Rh3Cu (space group P4/mmm, no. 123) by HSE03 → density of electronic states g(E) within roughly 0.2 eV on either side of the Fermi level 0.740 states/eV per atom